Calculated properties

Au3CuIn (space group P21/c), (001) surface, 4.2 Å film by PBEsol -> WF 4.76 eV
titanium ruthenium silicide TiRu$_5$Si$_4$ (space group No. 123), (110) facet, 6.2-Å-thick slab by r2SCAN -> WF 4.79 eV
Pd5Au2Zn2 (space group C2/m), (100) surface, 11.2 Å film by PBEsol -> WF 4.85 eV
Fe-Pt-Ni compound Fe$_3$Pt$_4$Ni$_2$ (space group No. 12), (100) facet, 11.8-Å-thick slab by AM05 -> WF 4.22 eV
Ti-Ru-Fe compound Ti$_6$RuFe, film with its surfaces parallel to the (100) planes, ~11 Å slab cut parallel to {110} of the tetragonal parent structure, with Co occupying the outermost Fe sites by HISS -> WF 4.15 eV
Hf2TaGe2 (space group P4/mbm), (101) surface, 9.8 Å film by r2SCAN -> WF 3.93 eV
lanthanum silver telluride LaAg$_8$Te$_6$ (space group No. 148), (11-20) facet, 7.6-Å-thick slab by HSE06 -> WF 5.40 eV
HfGe (space group Cmcm), (110) surface, 10.4 Å film by r2SCAN -> WF 3.18 eV
Mg-La-Zn-In compound MgLaZnIn (space group No. 216), (110) facet, 12.8-Å-thick slab by r2SCAN+SOC -> WF 3.74 eV
La-Au-Ga-Sn compound LaAu$_2$GaSn (space group No. 129), (100) facet, 9.1-Å-thick slab by MS1 -> WF 4.02 eV
Co3Pt4Ni2, (100) film, about 8 Å thick (on the ordered crystal's own axes), with Cu for the outermost Pt by r2SCAN -> WF 4.37 eV
hafnium niobium tungsten nitride HfNb$_2$WN$_4$ (space group No. 187), (11-20) facet, 5.9-Å-thick slab by r2SCAN+SOC -> WF 3.95 eV